Computed values

Li_i at the (111) ESF in cubic germanium (Ge) (space group #227) (charge state +1, relative to its most stable bulk site) was studied in PBEsol on rescaled r2SCAN geometries (VASP) (remark: not checked against measurements), where its E_site at d = 0.4 Å from the fault center (next to 4 Ge) equals -0.040 eV and its E_site at d = 3.3 Å from the fault center (next to 6 Ge) equals -0.101 eV.